Formula & Space group & Functional & Result \\
\hline
PdCu2Zn6 & P-62m & r2SCAN & imaginary dielectric function ε$_{2}$ (interband only) at 3 eV 14; imaginary dielectric function ε$_{2}$ (interband only) at 5 eV 5.0 \\
ZnAl$_{3}$ & R$\bar{3}$m & r2SCAN & imaginary dielectric function ε$_{2}$ (interband only) at 0.5 eV 179; imaginary dielectric function ε$_{2}$ (interband only) at 0.75 eV 107; imaginary dielectric function ε$_{2}$ (interband only) at 1 eV 60; imaginary dielectric function ε$_{2}$ (interband only) at 1.25 eV 40; imaginary dielectric function ε$_{2}$ (interband only) at 1.5 eV 35; imaginary dielectric function ε$_{2}$ (interband only) at 2 eV 31 \\
HfPt$_{4}$Al$_{3}$ & R$\bar{3}$m & r2SCAN & imaginary dielectric function ε$_{2}$ (interband only) at 3 eV 7.9; imaginary dielectric function ε$_{2}$ (interband only) at 5 eV 6.7 \\
LaPd$_{6}$Al & P4/mmm & r2SCAN & imaginary dielectric function ε$_{2}$ (interband only) at 0.5 eV 12; imaginary dielectric function ε$_{2}$ (interband only) at 0.75 eV 25; imaginary dielectric function ε$_{2}$ (interband only) at 1 eV 30; imaginary dielectric function ε$_{2}$ (interband only) at 1.25 eV 36; imaginary dielectric function ε$_{2}$ (interband only) at 1.5 eV 29; imaginary dielectric function ε$_{2}$ (interband only) at 2 eV 26 \\
PdCuAuAl & F$\bar{4}$3m & r2SCAN & imaginary dielectric function ε$_{2}$ (interband only) at 0.5 eV 11; imaginary dielectric function ε$_{2}$ (interband only) at 0.75 eV 3.3; imaginary dielectric function ε$_{2}$ (interband only) at 1 eV 1.6; imaginary dielectric function ε$_{2}$ (interband only) at 1.25 eV 1.0; imaginary dielectric function ε$_{2}$ (interband only) at 1.5 eV 0.76; imaginary dielectric function ε$_{2}$ (interband only) at 2 eV 2.8 \\
PdSnSb & P21/c & r2SCAN & imaginary dielectric function ε$_{2}$ (interband only) at 0.5 eV 47; imaginary dielectric function ε$_{2}$ (interband only) at 0.75 eV 41; imaginary dielectric function ε$_{2}$ (interband only) at 1 eV 39; imaginary dielectric function ε$_{2}$ (interband only) at 1.25 eV 32; imaginary dielectric function ε$_{2}$ (interband only) at 1.5 eV 36; imaginary dielectric function ε$_{2}$ (interband only) at 2 eV 31 \\
In3Ga8Sn3 & Immm & r2SCAN & imaginary dielectric function ε$_{2}$ (interband only) at 3 eV 10; imaginary dielectric function ε$_{2}$ (interband only) at 5 eV 1.9 \\
Mg$_{2}$InGa$_{8}$ & P4/mmm & r2SCAN & imaginary dielectric function ε$_{2}$ (interband only) at 0.5 eV 172; imaginary dielectric function ε$_{2}$ (interband only) at 0.75 eV 123; imaginary dielectric function ε$_{2}$ (interband only) at 1 eV 93; imaginary dielectric function ε$_{2}$ (interband only) at 1.25 eV 63; imaginary dielectric function ε$_{2}$ (interband only) at 1.5 eV 60; imaginary dielectric function ε$_{2}$ (interband only) at 2 eV 27 \\
gold & R$\bar{3}$m & r2SCAN & imaginary dielectric function ε$_{2}$ (interband only) at 0.5 eV 5.2; imaginary dielectric function ε$_{2}$ (interband only) at 0.75 eV 2.3; imaginary dielectric function ε$_{2}$ (interband only) at 1 eV 1.6; imaginary dielectric function ε$_{2}$ (interband only) at 1.25 eV 2.2; imaginary dielectric function ε$_{2}$ (interband only) at 1.5 eV 2.2; imaginary dielectric function ε$_{2}$ (interband only) at 2 eV 2.8 \\
HfTi$_{2}$N$_{3}$ & Immm & r2SCAN & imaginary dielectric function ε$_{2}$ (interband only) at 3 eV 2.3; imaginary dielectric function ε$_{2}$ (interband only) at 5 eV 5.5 \\
Sc3Au4Ga4 & Immm & r2SCAN & imaginary dielectric function ε$_{2}$ (interband only) at 0.5 eV 45; imaginary dielectric function ε$_{2}$ (interband only) at 0.75 eV 32; imaginary dielectric function ε$_{2}$ (interband only) at 1 eV 34; imaginary dielectric function ε$_{2}$ (interband only) at 1.25 eV 32; imaginary dielectric function ε$_{2}$ (interband only) at 1.5 eV 22; imaginary dielectric function ε$_{2}$ (interband only) at 2 eV 14 \\
Ca$_{2}$IrPtSn$_{4}$ & Amm2 & r2SCAN & imaginary dielectric function ε$_{2}$ (interband only) at 0.5 eV 39; imaginary dielectric function ε$_{2}$ (interband only) at 0.75 eV 28; imaginary dielectric function ε$_{2}$ (interband only) at 1 eV 21; imaginary dielectric function ε$_{2}$ (interband only) at 1.25 eV 22; imaginary dielectric function ε$_{2}$ (interband only) at 1.5 eV 20; imaginary dielectric function ε$_{2}$ (interband only) at 2 eV 17 \\
La$_{2}$Rh$_{4}$CuSn$_{3}$ & P$\bar{4}$m2 & r2SCAN & imaginary dielectric function ε$_{2}$ (interband only) at 3 eV 9.9; imaginary dielectric function ε$_{2}$ (interband only) at 5 eV 6.1 \\
VFe$_{2}$Ir & P4/mmm & r2SCAN & imaginary dielectric function ε$_{2}$ (interband only) at 0.5 eV 44; imaginary dielectric function ε$_{2}$ (interband only) at 0.75 eV 33; imaginary dielectric function ε$_{2}$ (interband only) at 1 eV 27; imaginary dielectric function ε$_{2}$ (interband only) at 1.25 eV 25; imaginary dielectric function ε$_{2}$ (interband only) at 1.5 eV 30; imaginary dielectric function ε$_{2}$ (interband only) at 2 eV 55 \\
La$_{3}$Cu$_{2}$Al$_{7}$ & R$\bar{3}$m & r2SCAN & imaginary dielectric function ε$_{2}$ (interband only) at 0.5 eV 46; imaginary dielectric function ε$_{2}$ (interband only) at 0.75 eV 38; imaginary dielectric function ε$_{2}$ (interband only) at 1 eV 41; imaginary dielectric function ε$_{2}$ (interband only) at 1.25 eV 38; imaginary dielectric function ε$_{2}$ (interband only) at 1.5 eV 38; imaginary dielectric function ε$_{2}$ (interband only) at 2 eV 31 \\
Ti$_{4}$CuAg & P4/mmm & r2SCAN & imaginary dielectric function ε$_{2}$ (interband only) at 0.5 eV 65; imaginary dielectric function ε$_{2}$ (interband only) at 0.75 eV 45; imaginary dielectric function ε$_{2}$ (interband only) at 1 eV 33; imaginary dielectric function ε$_{2}$ (interband only) at 1.25 eV 35; imaginary dielectric function ε$_{2}$ (interband only) at 1.5 eV 31; imaginary dielectric function ε$_{2}$ (interband only) at 2 eV 29 \\